{"compound": "Sn2Te5", "space_group": "C2/m", "method": "SevenNet-l3i5 (machine-learned potential)", "remark": "without LO-TO splitting", "ω_max(Γ) [cm⁻¹]": 162}
{"compound": "Cs2Li2SiO4", "space_group": "P-1", "method": "PBEsol", "remark": "doubtful", "hole conductivity effective mass (directional harmonic mean) [m_e]": 3.384}
{"compound": "Zr2V3W", "space_group": "R-3m", "system": "Nb substituting for Zr, 25% Nb", "method": "r2SCAN", "mean density of states in a window of roughly ±0.4 eV centred on EF [states/eV per atom]": 1.295}
{"compound": "Zn3Cd5S8", "space_group": "Pm", "method": "SCAN+rVV10", "hole conductivity effective mass (directional harmonic mean) [m_e]": 0.431}
{"compound": "SrNiSi2", "space_group": "R-3m", "system": "(10-10) surface, 6.7 Å film", "method": "PBEsol", "remark": "doubtful", "mean density of states in a window of roughly ±0.2 eV centred on EF [states/eV per atom]": 0.546}
{"compound": "TiAu8", "space_group": "I4/mmm", "system": "Pd on the Au site (next to 11 Au and 1 Ti), sublattice concentration 1/24", "method": "r2SCAN", "substitution energy E_sub [eV]": -0.42}
{"compound": "wurtz-stannite Cu2CdSiS4", "system": "Ta on the Cd site, sublattice concentration 1/4", "method": "MS-PBEl", "remark": "doubtful: it includes the strain energy of another functional's geometry", "substitution energy E_sub [eV]": 2.82}
{"compound": "Zr3FeAl3Si2", "space_group": "P-62m", "system": "(10-10) surface, film thickness 11.4 Å", "method": "PBEsol", "work function Φ [eV]": 3.64}
{"compound": "Au2GaSb", "space_group": "I-42d", "method": "PET-OMat-S (machine-learned potential)", "atomic volume [A^3/atom]": 22.9}
{"compound": "Ta2Ni3Rh", "space_group": "Amm2", "method": "MACE-MPA-0 (machine-learned potential)", "heat of formation [eV per atom]": -0.35}
{"compound": "Hf5Si3", "space_group": "P63/mcm", "system": "Ru substituting for Si, 1 in 12", "method": "PBEsol", "substitution energy E_sub [eV]": 1.81}
{"compound": "Sr4BiP2", "space_group": "I-42d", "method": "rev-vdW-DF2", "mean density of states in a window of roughly ±0.4 eV centred on EF [states/eV per atom]": 0.784}
{"compound": "ordered InP0.25As0.75", "space_group": "Pmn21", "system": "(100) surface, film thickness 6.4 Å", "method": "HSE06", "calculated lowest direct band-gap energy E_dir [eV]": 1.081}
{"compound": "chalcopyrite ZnSiN2", "method": "M06-2X", "calculated bandgap [eV]": 7.60}
{"compound": "Li3AlGa2O6", "space_group": "C2/m", "system": "neutral Li vacancy defect (site 2 of 2), 36-atom supercell", "method": "r2SCAN", "cell spin magnetic moment [μ_B]": 1, "largest on-site spin moment [μ_B]": 0.112}
{"compound": "ordered GeS0.5Te0.5", "space_group": "Cc", "method": "MS1", "calculated maximum bandgap in the neighbourhood of the Fermi energy [eV]": 0.460, "calculated HOMO-LUMO gap [eV]": 0.460}
{"compound": "NaH3N2C2O3", "space_group": "P21/m", "system": "As on the O site (site 1 of 3), sublattice concentration 1/12", "method": "LDA", "remark": "doubtful", "calculated maximum bandgap in the neighbourhood of the Fermi energy [eV]": 0.858}
{"compound": "Zr2TiN2", "space_group": "C2/m", "method": "HISS", "mean density of states in a window of roughly ±0.4 eV centred on EF [states/eV per atom]": 0.278}
{"compound": "LuNbO4", "space_group": "C2/m", "system": "(001) surface, film thickness 20.2 Å", "method": "r2SCAN", "conduction band minimum below the vacuum level [eV]": 4.34}
{"compound": "Sc3Ru2Ni", "space_group": "P4/mmm", "system": "(110) surface, film thickness 9.0 Å", "method": "WC", "calculated bandgap [eV]": 0.00}
{"compound": "Ga3Al5N4P4", "space_group": "Pm", "method": "HSE06", "remark": "doubtful", "calculated maximum bandgap in the neighbourhood of the Fermi energy [eV]": 0.561}
{"compound": "AgCd2AlS4", "space_group": "I-42m", "system": "Sn substituting for Al, 1 in 4", "method": "SevenNet-0 (machine-learned potential)", "substitution energy E_sub [eV]": 1.95}
{"compound": "MnBi2S4", "space_group": "I41/amd", "method": "PBEsol", "unit-cell edge length a [Å]": 7.861, "lattice constant c [Å]": 11.10}
{"compound": "Cs5AgO2Te", "space_group": "P4/mmm", "method": "PBEsol", "me* [m_e]": 0.48}